Calculated properties

formula & case & theory & remark & net Ir GPC at 100 °C [atoms/nm²] & net Ir GPC at 300 °C [atoms/nm²] & net Ir GPC at 400 °C [atoms/nm²] \\
\hline
thermal (plasma-free) ALD of Ir on Ir(211), Ir(CH$_{2}$CHCH$_{2}$)(CO)$_{3}$ + O$_{3}$ chemistry & doses: 10 Pa for 2 s then 100 Pa for 10 s, with 5 s purges & a mean-field microkinetic model on RPBE//rev-vdW-DF2 (worse than guessing on published processes) & this model missed its lab check; every site acts as a step edge in the model; the precursor already loosens a ligand as it lands; the model has no sink for the precursor's carbon, so any that stays limits growth; crowding rests on a rough rule; saturation is unsure, as dense layers rebuild the surface; etching; that may be false, as this functional puts deposition too far uphill; etching may be this functional's error & -6.6e+06 & -5.3e+06 & -4.9e+06 \\